Q: What does r2SCAN+SOC give for a neutral vacancy on the Al sublattice in Al2AsSb in No. 166 (28-atom host supercell)?
A: The density of states within about 0.4 eV of the Fermi level is 0.302 states/eV per atom.

Q: What does r2SCAN+SOC give for gamma′-TiCo3 (remark: doubtful)?
A: The density of states within about 0.4 eV of the Fermi level is 0.748 states/eV per atom, the largest spin moment on one atom is 1.231 μB and the largest orbital moment on one atom, in size is 0.055 μB.

Q: What does r2SCAN+rVV10 give for a neutral native La interstitial in La2Pt3AuSi4 in No. 115 (30-atom host supercell)?
A: The density of states within about 0.4 eV of the Fermi level is 0.335 states/eV per atom.

Q: What does r²SCAN give for Y2IrNi in No. 123?
A: The density of states within about 0.4 eV of the Fermi level is 0.527 states/eV per atom.